Simulation summary

scalar-relativistic MP2 run on an isolated pair of neutral Kr and Cs atoms, lowest electronic state found, head-on collision, by centre-of-mass energy (remark: not checked against measurements) finished: distance of closest approach (at 1000 eV) = 0.699 Å, distance of closest approach (at 3000 eV) = 0.4896 Å
scalar-relativistic CCSD(T) run on free pair of neutral carbon and yttrium atoms, head-on impact, CM-frame energies, lowest electronic state obtained (remark: not checked against measurements) finished: distance of closest approach (at 1000 eV) = 0.3954 Å, distance of closest approach (at 3000 eV) = 0.2487 Å
scalar-relativistic Hartree-Fock run on free pair of neutral yttrium and tin atoms, head-on impact, CM-frame energies, lowest electronic state obtained (remark: not checked against measurements) finished: distance of closest approach (at 1 eV) = 2.347 Å, distance of closest approach (at 3 eV) = 2.182 Å, distance of closest approach (at 10 eV) = 1.858 Å, distance of closest approach (at 30 eV) = 1.557 Å, distance of closest approach (at 100 eV) = 1.225 Å, distance of closest approach (at 300 eV) = 0.946 Å
scalar-relativistic MP2 run on free pair of neutral iron and hafnium atoms, head-on impact, CM-frame energies, lowest electronic state obtained (remark: not checked against measurements) finished: distance of closest approach (at 300 eV) = 0.833 Å
scalar-relativistic LDA run on free pair of neutral chlorine and titanium atoms, head-on impact, CM-frame energies, lowest electronic state obtained (remark: not checked against measurements) finished: distance of closest approach (at 1000 eV) = 0.4645 Å, distance of closest approach (at 3000 eV) = 0.304 Å
scalar-relativistic MP2 run on free pair of neutral rhodium and bismuth atoms, head-on impact, CM-frame energies, lowest electronic state obtained (remark: not checked against measurements; lacks spin-orbit coupling, which matters here; far from CCSD(T), as second order isn't enough) finished: distance of closest approach (at 1 eV) = 1.889 Å, distance of closest approach (at 3 eV) = 1.834 Å, distance of closest approach (at 10 eV) = 1.704 Å
scalar-relativistic r²SCAN run on free pair of neutral titanium and indium atoms, head-on impact, CM-frame energies, lowest electronic state obtained (remark: not checked against measurements) finished: distance of closest approach (at 300 eV) = 0.836 Å, distance of closest approach (at 1000 eV) = 0.605 Å, distance of closest approach (at 3000 eV) = 0.4178 Å
scalar-relativistic LDA run on free pair of neutral boron and lanthanum atoms, head-on impact, CM-frame energies, lowest electronic state obtained (remark: not checked against measurements) finished: distance of closest approach (at 1000 eV) = 0.4128 Å, distance of closest approach (at 3000 eV) = 0.2607 Å
scalar-relativistic PBE0 run on an isolated pair of neutral V and Nb atoms, lowest electronic state found, head-on collision, by centre-of-mass energy (remark: not checked against measurements) finished: distance of closest approach (at 1000 eV) = 0.580 Å, distance of closest approach (at 3000 eV) = 0.4003 Å
scalar-relativistic Hartree-Fock run on free pair of neutral sodium and technetium atoms, head-on impact, CM-frame energies, lowest electronic state obtained (remark: not checked against measurements) finished: distance of closest approach (at 3 eV) = 2.005 Å, distance of closest approach (at 10 eV) = 1.592 Å, distance of closest approach (at 30 eV) = 1.280 Å, distance of closest approach (at 100 eV) = 0.966 Å, distance of closest approach (at 300 eV) = 0.704 Å, distance of closest approach (at 1000 eV) = 0.4914 Å
scalar-relativistic CCSD(T) run on free pair of neutral phosphorus and indium atoms, head-on impact, CM-frame energies, lowest electronic state obtained (remark: not checked against measurements) finished: distance of closest approach (at 1000 eV) = 0.556 Å, distance of closest approach (at 3000 eV) = 0.3772 Å
scalar-relativistic LDA run on an isolated pair of neutral Y and Rh atoms, lowest electronic state found, head-on collision, by centre-of-mass energy (remark: not checked against measurements) finished: distance of closest approach (at 1000 eV) = 0.669 Å, distance of closest approach (at 3000 eV) = 0.4744 Å
scalar-relativistic LDA run on free pair of neutral helium and tin atoms, head-on impact, CM-frame energies, lowest electronic state obtained (remark: not checked against measurements) finished: distance of closest approach (at 1000 eV) = 0.2829 Å, distance of closest approach (at 3000 eV) = 0.1605 Å
scalar-relativistic MP2 run on free pair of neutral vanadium and palladium atoms, head-on impact, CM-frame energies, lowest electronic state obtained (remark: not checked against measurements) finished: distance of closest approach (at 30 eV) = 1.252 Å, distance of closest approach (at 100 eV) = 1.023 Å, distance of closest approach (at 300 eV) = 0.807 Å, distance of closest approach (at 1000 eV) = 0.598 Å, distance of closest approach (at 3000 eV) = 0.4143 Å
scalar-relativistic Hartree-Fock run on free pair of neutral sulfur and technetium atoms, head-on impact, CM-frame energies, lowest electronic state obtained (remark: not checked against measurements) finished: distance of closest approach (at 1 eV) = 1.794 Å, distance of closest approach (at 3 eV) = 1.699 Å, distance of closest approach (at 10 eV) = 1.518 Å, distance of closest approach (at 30 eV) = 1.292 Å, distance of closest approach (at 100 eV) = 1.024 Å, distance of closest approach (at 300 eV) = 0.788 Å
scalar-relativistic Hartree-Fock run on free pair of neutral carbon and sulfur atoms, head-on impact, CM-frame energies, lowest electronic state obtained (remark: not checked against measurements; the basis may hold a barely bound electron too tightly) finished: distance of closest approach (at 3000 eV) = 0.1731 Å